Computed values

K2ThGeSeS3 (Pm, no. 6) by PET-OMat-S (machine-learned potential) (remark: without LO-TO splitting) → highest Γ-point phonon frequency 279 1/cm
HfCr5Ga2 (P-4m2, no. 115) by MACE-MPA-0 (machine-learned potential) → volume 13.5 Å³ per atom